Calculated properties

HSE06 predicts that Eu2F2S [P-3m1] has a calculated energy gap of 2.18 eV. HSE06 predicts that Br2I4PtRb2 [I4/mmm] has a calculated energy gap of 1.03 eV. HSE06 gives RbZnSb [P-6m2] a calculated energy gap of 1.19 eV. r²SCAN gives Ba2GaAl4Si3 [P-4m2] a calculated energy gap of 0.00 eV. r2SCAN+rVV10 gives Ga2S4Sb [I4/m] a calculated energy gap of 1.26 eV. r2SCAN+rVV10 predicts that BaBiPtSb [Cmcm] has a calculated energy gap of 0.00 eV. HSE06 gives BaO6PoRu [P312] a calculated energy gap of 1.57 eV. r²SCAN predicts that UCrC2 [Pnma] has a calculated energy gap of 0.00 eV. HSE06 gives Rb2W2O7 [Pbam] a calculated energy gap of 3.35 eV. HSE06 gives Br4I2MnRb2 [I4/mmm] a calculated energy gap of 0.00 eV. HSE06 gives CrSnV3Te8 [R3m] a calculated energy gap of 0.00 eV. HSE06 gives AgBr6Cu [P-1] a calculated energy gap of 1.13 eV. r²SCAN gives Au4BiSn3Sr2 [P-4m2] a calculated energy gap of 0.00 eV. HSE06 predicts that FeLi2O8S2 [P2_1/c] has a calculated energy gap of 4.21 eV. HSE06 predicts that Ga2Na2Se3Te [C2] has a calculated energy gap of 2.69 eV. HSE06 gives Ta7S12 [C2/m] a calculated energy gap of 0.00 eV.